Simulation summary

crystal & system & theory & remark & result \\
\hline
OH-terminated amorphous HfO2 (6.7 OH nm⁻²) & ZrCl4 adsorbed on a full inhibitor layer of aniline (bound by aniline + OH* → C6H6N* + H2O; 4.2 per nm²), less one molecule per cell,, 1.19 nm² slab cell, gas phase at 10 Pa & transition-state theory on rev-vdW-DF2//r²SCAN+rVV10 & not checked against measurements; one patch of a glass that a learned potential made; with estimated vibrations & log10(equilibrium coverage) of the molecularly adsorbed species at 250 °C, as a fraction of sites and with reactions neglected -1.6 \\
bare ruthenium(0001) & reaction C2H5S* → C2H4 + SH* at a full inhibitor layer of diethyl disulfide (bound by Et2S2 → 2 C2H5S*; 2.5 per nm²), in-plane cell area 1.57 nm² & r²SCAN+rVV10 & the saddle may be that of another motion & net Bader charge of the reacting S atom at the TS -0.58 e; net Bader charge of the reacting H atom at the TS 0.16 e \\
bare copper(111) & reaction [C5H7O2]* + Ru(PhEt)(Et-chd) → [C5H7O2]Ru(PhEt)* + Et-chd (Ru(PhEt)(Et-chd) = (1-ethyl-1,4-cyclohexadiene)(ethylbenzene)ruthenium) at a full inhibitor layer of acetylacetone (enol) (bound by Hacac → C5H7O2* + ½ H2; 2.7 per nm²), less one molecule per cell,, in-plane cell area 1.48 nm² & rev-vdW-DF2//r²SCAN+rVV10 & not checked against measurements; from a constrained structure, not a true saddle; the constraint may raise the top; the true top may be higher & apparent barrier (transition state vs. separated reactants) 0.77 eV; reaction barrier from the adsorbed state 1.74 eV \\
clean TiN(100) & reaction [C6H5N]H* + AlH3(NMe3) → [C6H5N]AlH2(NMe3)* + H2 (AlH3(NMe3) = trihydrido(trimethylamine)aluminium) at a full inhibitor layer of aniline (bound by aniline → C6H6N* + ½ H2; 4.5 per nm²), 1.78 nm² slab cell, gas phase at 10 Pa & transition-state theory on optB88-vdW//r²SCAN+rVV10 & not checked against measurements; with estimated vibrations & log10 of the backward rate constant (s⁻¹) at 250 °C 4.2; log10 of the reactive sticking probability at 250 °C -22.1 \\
bare tungsten(110) & Mo(C6H6)2 adsorbed on a full inhibitor layer of aniline (bound by aniline → C6H6N* + ½ H2; 2.7 per nm²), less one molecule per cell,, 1.48 nm² slab cell, gas phase at 10 Pa & transition-state theory on r²SCAN+rVV10 & not checked against measurements; a structure isn't fully relaxed; with estimated vibrations & log10(equilibrium coverage) of the molecularly adsorbed species at 250 °C, as a fraction of sites and with reactions neglected -0.9 \\
amorphous Al2O3 (7.2 OH per nm²) after chemisorption of (ethylcyclopentadienyl)(dimethylpentadienyl)ruthenium as O-Ru(EtCp)* at O-H* sites with release of Hdmpd & reaction Ru(EtCp)* + H2 → RuH* + EtCpH, in-plane cell area 1.11 nm² & optB88-vdW//r²SCAN+rVV10 & not checked against measurements; one patch of a glass that a learned potential made; the reference surface relaxed to a lower form; the slab has a lower form & E(separated products) − E(separated reactants) 3.73 eV; ΔE_r for non-interacting reactants going to non-interacting products, with the surface annealed 3.50 eV \\
OH-terminated amorphous SiO2 (4.1 OH nm⁻²) & reaction [C4H12NSi]* + Mo(PhEt)2 → [C4H12NSi]Mo(PhEt)* + PhEt (Mo(PhEt)2 = bis(ethylbenzene)molybdenum) at a full inhibitor layer of bis(dimethylamino)dimethylsilane (bound by SiMe2(NMe2)2 + H* → SiC4H12N* + C2H7N; 2.1 per nm²), 1.45 nm² slab cell, gas phase at 10 Pa & transition-state theory on rev-vdW-DF2//r²SCAN+rVV10 & not checked against measurements; from a constrained structure, not a true saddle; one patch of a glass that a learned potential made; the slab has a lower form; with estimated vibrations & log10 of the net rate per site in s⁻¹ at 250 °C, for this reaction in the absence of competing ones -16.1 \\
Ge(100)-2×1:H, with a single H on every dimer atom & MoCl5 adsorbed, in-plane cell area 1.28 nm² & transition-state theory on r²SCAN+rVV10 & not checked against measurements; an electron probably moves on adsorption & Arrhenius parameter E_a of molecular desorption at 250 °C 0.81 eV; log10(A_des / s⁻¹) for molecular desorption at 250 °C 16.9; log10 of the rate constant for non-dissociative desorption in s⁻¹ at 150 °C 7.2; log10 of the rate constant for non-dissociative desorption in s⁻¹ at 250 °C 9.1; log10 of the rate constant for non-dissociative desorption in s⁻¹ at 350 °C 10.3; log10 of the rate constant for non-dissociative desorption in s⁻¹ at 450 °C 11.2 \\